Simulation summary

CrMoP₂ [P6̄m2, No. 187], P6̄m2-type order, 19% pairs of dissimilar atoms by rev-vdW-DF2 (remark: doubtful: it includes the strain energy of another functional's geometry) -> energy relative to the P6̄m2 ordering with 12% unlike pairs -0.483 meV/atom